{"compound": "Zn₄RbAs₃", "space_group": "P4/mmm", "system": "neutral point defect Fᵢ, 32-atom cell", "method": "r2SCAN meta-GGA", "maximum change in position of a host atom [Å]": 0.578}
{"compound": "Mo₈Ti", "space_group": "C2/m", "method": "r2SCAN+SOC", "average DOS within approximately ±0.2 eV of the Fermi level [states/eV per atom]": 0.523}
{"compound": "AuBa₂Se", "space_group": "Pmmn", "method": "r2SCAN meta-GGA", "bulk elastic modulus [GPa]": 32}
{"compound": "A15 PdV₃", "system": "point defect Ti_{V}, 1 in 24", "method": "r2SCAN meta-GGA", "a-axis lattice constant [Å]": 4.791, "mean distance between the dopant and its 14 nearest neighbours [Å]": 2.809, "change in average atomic volume [%]": 0.634}
{"compound": "Al₂Si₂S₅O", "space_group": "Cm", "method": "DFT (PBEsol)", "bulk elastic modulus [GPa]": 80}
{"compound": "Sc3Te4", "space_group": "Cmmm", "method": "r2SCAN meta-GGA", "average DOS within approximately ±0.4 eV of the Fermi level [states/eV per atom]": 0.406}
{"compound": "Co4Ni5", "space_group": "I4/mmm", "method": "r2SCAN+rVV10", "average DOS within approximately ±0.2 eV of the Fermi level [states/eV per atom]": 0.902, "spin polarization near E_F [%]": -70.09, "maximum local spin moment [μ_B]": 1.974}
{"compound": "ordered MgSn₀.₅Si₀.₅N₂", "space_group": "P2₁", "system": "point defect C_{N} (site 4 of 4), 1 in 16", "method": "DD-r2SCANH", "calculated max. energy gap near E_F [eV]": 2.722, "calculated highest occupied to lowest unoccupied eigenvalue gap [eV]": 2.722, "total magnetic moment per cell [μ_B]": 1, "maximum local spin moment [μ_B]": 0.374}
{"compound": "Ga₃In₄Te₆Se", "space_group": "P1̄", "method": "HSE06 hybrid DFT", "calculated band-gap energy [eV]": 0.00}
{"compound": "Hg₂AgCu₃Si₂S₈", "space_group": "P1", "method": "r2SCAN meta-GGA", "m_e* [m_0]": 0.19}
{"compound": "2H-niobium disulphide", "system": "point defect Si_{S}, 1 in 16", "method": "rVV10", "average DOS within approximately ±0.4 eV of the Fermi level [states/eV per atom]": 0.499}
{"compound": "ordered Sr₀.₅Ca₀.₅Co₂N₂", "space_group": "I422", "method": "DFT (PBEsol)", "average volume per atom [Å³/atom]": 14.2}